Computed values

r²SCAN run on TlCa2Mo2ReO12 (C2/c, monoclinic) finished: shear modulus μ = 23 GPa, Young's modulus = 60 GPa